{"compound": "Mo", "space_group": "Im-3m, cubic", "system": "(100) cleavage with Ta replacing Mo atoms at the fracture plane, 2.52 Ta per nm² or 1 per 4 primitive cells of the plane, neutral cell, cut between atomic planes 1.58 Å apart", "method": "r2SCAN", "remark": "may be of another magnetic state; r2SCAN probably overstates the clean faces' magnetism", "decohesion energy without relaxation at a separation of 0.25 Å beyond the equilibrium interplanar spacing [J m-2]": 0.438, "decohesion energy without relaxation at a separation of 0.45 Å beyond the equilibrium interplanar spacing [J m-2]": 1.185, "decohesion energy without relaxation at a separation of 0.61 Å beyond the equilibrium interplanar spacing [J m-2]": 1.870, "decohesion energy without relaxation at a separation of 0.65 Å beyond the equilibrium interplanar spacing [J m-2]": 2.043, "decohesion energy without relaxation at a separation of 0.9 Å beyond the equilibrium interplanar spacing [J m-2]": 3.099, "decohesion energy without relaxation at a separation of 1.4 Å beyond the equilibrium interplanar spacing [J m-2]": 4.830}
{"compound": "Ti", "space_group": "P63/mmc", "system": "cleavage on the (11-20) plane, cut between atomic planes 1.47 Å apart", "method": "r2SCAN", "remark": "in r2SCAN the structure is unstable, or nearly so, even before it's strained; r2SCAN probably overstates the clean faces' magnetism", "decohesion energy without relaxation at a separation of 1.9 Å beyond the equilibrium interplanar spacing [J m-2]": 2.970, "decohesion energy without relaxation at a separation of 2.6 Å beyond the equilibrium interplanar spacing [J m-2]": 3.598, "decohesion energy without relaxation at a separation of 3.6 Å beyond the equilibrium interplanar spacing [J m-2]": 4.003, "rigid separation energy in the large-separation limit [J m-2]": 4.194}
{"compound": "Ir", "space_group": "Fm-3m", "system": "cleavage through a sheet of Au on Ir sites in the (111) plane, 3.91 Au per nm² or 1 per 4 primitive cells of the plane, neutral cell, cut between atomic planes 2.22 Å apart", "method": "r2SCAN", "decohesion energy without relaxation at a separation of 0.25 Å beyond the equilibrium interplanar spacing [J m-2]": 0.474, "decohesion energy without relaxation at a separation of 0.45 Å beyond the equilibrium interplanar spacing [J m-2]": 1.163, "decohesion energy without relaxation at a separation of 0.65 Å beyond the equilibrium interplanar spacing [J m-2]": 1.855, "decohesion energy without relaxation at a separation of 0.9 Å beyond the equilibrium interplanar spacing [J m-2]": 2.585, "decohesion energy without relaxation at a separation of 1.4 Å beyond the equilibrium interplanar spacing [J m-2]": 3.524, "decohesion energy without relaxation at a separation of 2.2 Å beyond the equilibrium interplanar spacing [J m-2]": 4.133}
{"compound": "Zr", "space_group": "P63/mmc, hexagonal", "system": "cleavage along the (10-11) plane, cut between atomic planes 2.06 Å apart", "method": "r2SCAN", "remark": "r2SCAN probably overstates the clean faces' magnetism", "decohesion energy without relaxation at a separation of 0.15 Å beyond the equilibrium interplanar spacing [J m-2]": 0.057, "decohesion energy without relaxation at a separation of 0.3 Å beyond the equilibrium interplanar spacing [J m-2]": 0.203, "decohesion energy without relaxation at a separation of 0.45 Å beyond the equilibrium interplanar spacing [J m-2]": 0.398, "decohesion energy without relaxation at a separation of 0.6 Å beyond the equilibrium interplanar spacing [J m-2]": 0.602, "decohesion energy without relaxation at a separation of 0.8 Å beyond the equilibrium interplanar spacing [J m-2]": 0.889, "decohesion energy without relaxation at a separation of 0.99 Å beyond the equilibrium interplanar spacing [J m-2]": 1.172}
{"compound": "RuTi", "space_group": "Pm-3m", "system": "cleavage on the (111) plane, cut between atomic planes 0.89 Å apart, with Ti outermost on one side and Ru on the other", "method": "r2SCAN", "remark": "r2SCAN probably overstates the clean faces' magnetism", "decohesion energy without relaxation at a separation of 1.05 Å beyond the equilibrium interplanar spacing [J m-2]": 3.208, "decohesion energy without relaxation at a separation of 1.4 Å beyond the equilibrium interplanar spacing [J m-2]": 4.222, "decohesion energy without relaxation at a separation of 1.9 Å beyond the equilibrium interplanar spacing [J m-2]": 5.223, "decohesion energy without relaxation at a separation of 2.6 Å beyond the equilibrium interplanar spacing [J m-2]": 5.998, "decohesion energy without relaxation at a separation of 3.6 Å beyond the equilibrium interplanar spacing [J m-2]": 6.448, "rigid separation energy in the large-separation limit [J m-2]": 6.646}